First-principles data

1. AlGa3Sb4 (P-43m): LDA (remark: doubtful: it includes the strain energy of another functional's geometry) energy of mixing from GaSb and AlSb in the F-43m structure 4.270 meV/atom